Simulation summary

MoBO3 (R-3c), double counting: following, kelvin: 600
functional: r²SCAN+DMFT at 600 K, paramagnetic
DMFT bandgap E_g in the PM phase: 2.3 eV
largest long-time local moment (z component, paramagnetic DMFT): 2.85 Bohr magnetons
largest DMFT instantaneous local moment m_inst along the spin quantisation axis: 3.00 Bohr magnetons

cubic Ba4 Nb4 O24 Pb3 Ti4 (P-43m, #215), double counting: following, kelvin: 600
functional: r²SCAN+DMFT at 600 K, paramagnetic
DMFT bandgap E_g in the PM phase: 0.0 eV
m*/m_band (DMFT): 1.10
Sommerfeld coefficient γ per formula unit from DMFT: 26.0 mJ/(mol K²)
largest long-time local moment (z component, paramagnetic DMFT): 0.12 Bohr magnetons
largest DMFT instantaneous local moment m_inst along the spin quantisation axis: 1.17 Bohr magnetons

V6IrSi (Pm-3), double counting: fixed, kelvin: 600
functional: r²SCAN+DMFT at 600 K with a fixed double counting, paramagnetic
DMFT bandgap E_g in the PM phase: 0.0 eV
m*/m_band (DMFT): 1.20
Sommerfeld coefficient γ per formula unit from DMFT: 22.8 mJ/(mol K²)
largest long-time local moment (z component, paramagnetic DMFT): 0.15 Bohr magnetons
largest DMFT instantaneous local moment m_inst along the spin quantisation axis: 1.82 Bohr magnetons

cubic Mg3 Mn1 O4 (Pm-3m, #221), double counting: following, kelvin: 600
functional: PBEsol+DMFT at 600 K, paramagnetic
DMFT bandgap E_g in the PM phase: 3.2 eV
largest long-time local moment (z component, paramagnetic DMFT): 4.81 Bohr magnetons
largest DMFT instantaneous local moment m_inst along the spin quantisation axis: 4.83 Bohr magnetons